Formula & Symmetry & System & Functional & Remark & Result \\
\hline
monoclinic Sn3Pb4S4Se3 & Cm, no. 8 & neutral point defect Vac_{Sn} (site 3 of 3), 42-atom cell, from the pure elements & DFT (LDA) & doubtful: it includes the strain energy of another functional's geometry & ΔE_f 1.7 eV \\
tetragonal AuCoSr2N & P4/mmm, no. 123 & - & DFT (LDA) & - & mean density of states in a window of roughly ±0.4 eV centred on E_F 0.459 states/eV per atom \\
ZrPdSi & Pnma & neutral Ag interstitial, 24-atom cell, from the pure elements & DFT (LDA) & doubtful: it includes the strain energy of another functional's geometry & ΔE_f 5.0 eV \\
(100)-oriented tetragonal ordered Hg0.8Zn0.2S surface & I-4m2, no. 119 & 4.1 Å film & DFT (r2SCAN) & - & CBM depth below vacuum 4.1 eV \\